First-principles data

Li2AlGaO4 (space group Pc); GGA-PBEsol; me* 0.44 mₑ
CsRbO₂ (space group Imm2); PBE+D3(BJ); me* 0.61 mₑ
WMoS₂Se₂ (space group Cm), two-dimensional crystal, 2 monolayers; GGA-PBEsol (remark: doubtful); me* 1.30 mₑ
HfPt₂S₆ (space group P-31m), two-dimensional crystal, 1L; r²SCAN+D3(BJ); me* 1.08 mₑ